First-principles data

compound; system; functional; remark; result
a (001) superlattice of perovskite SrTiO3 and LaScO3; 1 and 1 cation planes in turn, stress-free, space group Pc; DFT-PBEsol; not checked against measurements; computed energy gap 2.35 eV
sodium- and boron-codoped wurtzite ZnO, with 16.7% and 16.7% of cation sites occupied, respectively; zero pressure, one Zn32Na8B8O48 SQS; r2SCAN+rVV10; the same calculation in HSE06 missed its lab check; computed energy gap (counting any defect levels) 1.27 eV
La,V-codoped polar orthorhombic HfO2 (Pca2₁) with 6.25% La and 6.25% V on the cation sites; zero external stress, single Hf28La2V2O64 SQS cell, concerted ferroelectric switching via tetragonal geometry; HSE06 on r2SCAN+rVV10 geometries; the tetragonal structure is distorted; computed energy gap (at the transition state) 3.59 eV
perovskite BaZrO3 with 1 Ta for Zr and 1 N for O in 8 formula units; lowest arrangement found, stress-free, space group P4; HSE06 on r2SCAN+rVV10 geometries; "not checked against measurements; its symmetry isn't settled"; computed energy gap 3.82 eV
HfO2 + 6.25 at.% Y + 6.25 at.% Ta (cation basis), orthorhombic Pbca, antipolar; ε_xx = ε_yy = +2% referred to the polar phase's (001) plane, this phase's own lowest-energy orientation, one SQS realization, Hf28Y2Ta2O64; HSE06 on r2SCAN+rVV10 geometries; not checked against measurements; computed energy gap (counting any defect levels) 5.27 eV
HfO2 in the orthorhombic Pbcn structure with 3.12% Mg and 6.25% Nb substitution on the cation sublattice; zero pressure, one Hf29Nb2MgO64 SQS; r2SCAN+rVV10; not checked against measurements; computed energy gap (counting any defect levels) 3.99 eV
layered hexagonal (held flat) AlN with Sr on 12.5% of the cation sites and Hf on 12.5% of the cation sites; stress-free, one quasi-random Al36Sr6Hf6N48 cell; DFT-r2SCAN; the same calculation in HSE06 missed its lab check; computed energy gap (counting any defect levels) 2.44 eV
polar orthorhombic (Pca21) Hf0.5Zr0.5O2 with Ca on 6.25% of the cation sites and compensating vacancies on 3.12% of the O sites; clamped to the polar phase's (001) plane at 0% biaxial strain, in its own lowest orientation, one quasi-random Hf15Zr15Ca2O62 cell; HSE06 on r2SCAN+rVV10 geometries; not checked against measurements; computed energy gap (counting any defect levels) 5.09 eV
zinc blende AlN with Mg on 37.5% of the cation sites and W on 12.5% of the cation sites; stress-free, one quasi-random Al24Mg18W6N48 cell; r2SCAN+rVV10; the same calculation in HSE06 missed its lab check; computed energy gap (counting any defect levels) 0.84 eV
P42/nmc-phase ZrO2 containing Al on 12.5% of cation sites and compensating vacancies on 3.12% of O sites, with the dopants grouped on neighbouring sites; unstrained Zr28Al4O62 supercell; r2SCAN+rVV10; not checked against measurements; computed energy gap (counting any defect levels) 4.16 eV
Ho-doped tetragonal (P42/nmc) Hf0.5Zr0.5O2 with Ho on 18.8% of cation sites and compensating vacancies on 4.69% of O sites; zero pressure, one Hf13Zr13Ho6O61 SQS; DFT (LDA); "not checked against measurements; the tetragonal cell is distorted, and is tetragonal only on average; nearer to cubic than to tetragonal; 4f levels left out"; computed energy gap (counting any defect levels) 3.88 eV
Al,P-codoped polar orthorhombic Hf0.5Zr0.5O2 (Pca2₁) with 3.12% Al and 3.12% P on the cation sites; σ = 0, Hf15Zr15AlPO64 SQS (one configuration), homogeneous P reversal through Pbcm, O anions traversing the metal planes; HSE06 on r2SCAN+rVV10 geometries; -; computed energy gap (at the transition state) 5.50 eV
HfO2 in the orthorhombic Pbcn structure with 9.38% Al and 9.38% P substitution on the cation sublattice; zero pressure, one Hf26Al3P3O64 SQS; HSE06 on r2SCAN+rVV10 geometries; not checked against measurements; computed energy gap (counting any defect levels) 5.57 eV
polar orthorhombic HfO2 (space group 29) with cation-site Sc at 12.5% and compensating O vacancies on 3.12% of the O sublattice; ε_xx = ε_yy = -2% referred to the polar phase's (001) plane, this phase's own lowest-energy orientation, one SQS realization, Hf28Sc4O62; HSE06 on r2SCAN+rVV10 geometries; not checked against measurements; computed energy gap (counting any defect levels) 5.41 eV
Si,C-codoped wurtzite Al0.75Sc0.25N with 2.08% of the cation sites occupied by Si and 2.08% of the anion sites by C; zero pressure, one Al35Sc12SiCN47 SQS; HSE06 on r2SCAN+rVV10 geometries; this method missed its lab check; computed energy gap (counting any defect levels) 4.16 eV
wurtzite AlN with Mg and Zr substituting for 25% and 25% of all cations, respectively, and confined to every second (0001) plane; no applied stress, Al24Mg12Zr12N48 supercell, polarity inversion in 48 f.u. via the lowest-energy unconstrained route found; HSE06 on r2SCAN+rVV10 geometries; -; computed energy gap (at the transition state) 3.04 eV
wurtzite GaN doped with 33.3% Gd on the cation sites; (0001) film, +3% biaxial strain, Ga32Gd16N48 SQS cell, homogeneous polarization switching via the h-BN-like structure; HSE06 on r2SCAN+rVV10 geometries; 4f levels left out; computed energy gap (at the transition state) 2.25 eV
polar orthorhombic ZrO2 (space group 29) with cation-site Sr at 6.25% and compensating O vacancies on 3.12% of the O sublattice; Zr30Sr2O62 SQS (one configuration), (001) film strained biaxially by -2%, collective polarization reversal, anions crossing the cation planes, Pbcm-mediated; HSE06 on r2SCAN+rVV10 geometries; -; computed energy gap (at the transition state) 4.73 eV
P21/c HfO2 with 6.25% of the cations replaced by Sc and 6.25% by P; zero pressure, one Hf28Sc2P2O64 SQS; DFT-HSE06; not checked against measurements; computed energy gap (counting any defect levels) 5.62 eV
zinc blende GaN with Mg on 12.5% of the cation sites and W on 4.17% of the cation sites; stress-free, one quasi-random Ga40Mg6W2N48 cell; DFT-r2SCAN; the same calculation in HSE06 missed its lab check; computed energy gap (counting any defect levels) 1.31 eV
parallel bilayer of CdI2-type ZnBr2 on GaSe in AbbA BcA stacking; stacking listed bottom to top, anions in uppercase, layers strained to a common in-plane lattice constant; rev-vdW-DF2 with spin-orbit coupling; not checked against measurements; computed energy gap 1.79 eV
antipolar orthorhombic Pbca Hf0.5Zr0.5O2; ε_xx = ε_yy = -1% referred to the polar phase's (011) plane, this phase's own lowest-energy orientation, one SQS realization, Hf16Zr16O64; HSE06 on r2SCAN+rVV10 geometries; not checked against measurements; computed energy gap 5.70 eV
monolayer α-In2Se3-type GaInS3 whose planes run S, Ga, S, In, S from the bottom; polar initial geometry, 4-coordinated metal lower and 6-coordinated metal upper, then relaxed; r2SCAN+rVV10; not checked against measurements; computed energy gap 1.35 eV
layered hexagonal (held flat) Al0.67Sc0.33N with Zn on 2.08% of the cation sites and Ti on 2.08% of the cation sites; stress-free, one quasi-random Al30Sc16TiZnN48 cell; DFT-PBEsol; the same calculation in HSE06 missed its lab check; computed energy gap (counting any defect levels) 1.48 eV